First-principles data

formula  space group  case  theory  result
tetragonal Pb2CaBiBr2Cl  P4/mmm  -  PET-OMAD-S (machine-learned potential)  cell volume per atom 34 Å^3/atom
monoclinic Rb2BiSbO4  C2  -  DFT (r2SCAN)  density ρ 5.550 g/cm³; average nearest-neighbor distance 2.226 angstrom; lattice constant a 8.073 angstrom; b lattice parameter 8.710 angstrom; lattice constant c 5.793 angstrom; angle between the a and c axes of the conventional cell 123.8 degrees
tetragonal NbRh4Al5  P4/mmm  on the lattice of NbNi4Al5  DFT (r2SCAN)  intrinsic resistivity at 300 K 9 micro-ohm cm
Co4AlIn2Ge  Pmmm  -  DFT (PBEsol)  cell volume per atom 13 Å^3/atom